Computed values

formula  symmetry  system  functional  remark  result
Ir  Fm-3m  in shear on (001) along [100], other stresses relaxed  r²SCAN  -  strain perpendicular to the slip plane at a shear strain of 1.4% 0.0 %; strain perpendicular to the slip plane at a shear strain of 3.5% 0.2 %; strain perpendicular to the slip plane at a shear strain of 7% 0.7 %; strain perpendicular to the slip plane at a shear strain of 10.5% 1.6 %
amorphous InGaZnO4 quenched at 3 K/ps  -  In atom (bonded to 7 O at 2.14 to 2.43 Å), pristine, quenched model 2  r²SCAN  such values missed their lab check, which had only other elements; a learned potential made the glass; the sign means little, as η is near 1  ¹¹⁵In quadrupolar coupling constant C_Q -147 MHz; quadrupolar asymmetry parameter η_Q 0.94
Si4O5N2 glass  -  one triplet O2 molecule  transition-state theory on r2SCAN on r2SCAN+rVV10 geometries  not checked against measurements; a learned potential made the glass; the search can miss sites where the gas takes an electron or reacts; uncertain by an order of magnitude or more; a real film may be far more permeable  log10 of the permeation coefficient in mol/(m·s·Pa) (low-pressure limit, 25 °C, median of 5 cells) -41.5; log10 of the permeation coefficient in mol/(m·s·Pa) (low-pressure limit, 200 °C, median of 5 cells) -31.8; log10 of the permeation coefficient in mol/(m·s·Pa) (low-pressure limit, 400 °C, median of 5 cells) -26.8; log10 of the permeation coefficient in mol/(m·s·Pa) (low-pressure limit, 900 °C, median of 5 cells) -21.7
isolated neutral Ba–Hg atom pair  -  lowest-lying state found, central collision (b = 0), energy in the centre-of-mass frame  scalar-relativistic CCSD(T)  not checked against measurements; less sure, as one determinant describes the pair poorly  internuclear separation at closest approach for E = 1000 eV 0.787 Å
MoO2Cl2 on clean Mo(110)  -  associative (non-dissociative) adsorption at 0.89 nm⁻²  RPA@PBEsol//r2SCAN+rVV10  not checked against measurements; partly dissociated, with a bond stretched by over 18%; at best metastable, as a reacted form is lower in r2SCAN+rVV10  adsorption energy (negative if bound) -4.75 eV
clean GaN (11-20)  -  reaction In(CH3)3(g) → In(CH3)2* + CH3* (dissociative adsorption; In(CH3)2 goes to the N atom and CH3 to the Ga atom) at two bonded surface atoms (bare Ga and bare N), A = 1.14 nm² per surface cell  ωB97M-V//r2SCAN+rVV10  not checked against measurements  adsorption energy before reaction (negative if bound) -1.98 eV; E(product) − E(separated reactants) -2.21 eV
Rh(PF3)3 adsorbed on the Al/Rh termination of RhAl(110)  -  -  RPBE//rev-vdW-DF2  the same calculation in rev-vdW-DF2 missed its lab check  energy of formation from Rh(s), HF(g), PH3(g) and H2(g) -5.08 eV
aqueous-phase scission of the silicon–tin bond in SiF3-SnH3 (a molecular model for SiGeSn) by the F⁻ ion  -  associative alternative to the lowest reaction path identified, at 1 M etchant with 3 more explicit waters  r2SCAN-D4/SMD//B3LYP-D4  this method missed its lab check; rough, as a constrained structure stands in for a saddle  effective activation Gibbs energy at 25 °C (maximum rise above the lowest preceding minimum, reactants included) 26.3 kJ/mol
near-interface oxygen vacancy in a-Al2O3/a-InGa3Zn2O8  -  a-Al2O3 side, 3.0 Å from interface 1, site with 3 Al nearest neighbors  r²SCAN  one site in one model; a nearby site is lower; a lower state of another sort isn't counted; a lower structure may be missing; the same calculation in HSE06 missed its lab check  U_eff (q = +1) -0.26 eV
non-crystalline In–Ga–Zn oxide with [In]:[Ga]:[Zn] = 4:1:1  -  O atom (bonded to 2 In and 1 Ga; 2.84 Å from the defect) at interstitial H (charge -1; as a hydroxyl; nearest metals In at 2.4 Å, Zn at 2.6 Å, In at 2.8 Å, In at 2.8 Å and In at 3.1 Å)  r²SCAN  such values missed their lab check; a learned potential made the glass; metals trap two of the electrons, and in HSE06 such forms are almost never as stable as charge +1; includes a lasting rearrangement of the glass  ¹⁷O C_Q 5.68 MHz; quadrupolar asymmetry parameter η_Q 0.42
CaMgSi2O6 glass  -  reaction Mg-O + H2O → Mg-OH + H-O of one molecule with one Mg-O bond, at one 2.01 Å bond picked as typical, with the attacked Mg bonded to 6 O, and the leaving O to 1 Si, 2 Mg and 1 Ca at angles of 100°, 110° and 126° to the bond, before the molecule comes  r2SCAN+rVV10  a learned potential made the glass  Bader atomic charge Q of the attacked magnesium centre 1.69 e; Bader charge on the leaving O atom -1.63 e
S on Se's site in free-standing monolayer SnSe (puckered)  -  -  r2SCAN+rVV10  a lower bound, as the guest's own compounds aren't counted; not checked against measurements  E^f[D^0] at the Sn-rich limit, with α-S as the S reservoir -0.74 eV; E^f[D^0] at the Se-rich limit, with α-S as the S reservoir -0.09 eV